Simulation summary

Calculations on In3GaAl2Sb5P (#8) with PET-MAD-S 1.6 (machine-learned potential) yield a compression modulus of 49 GPa.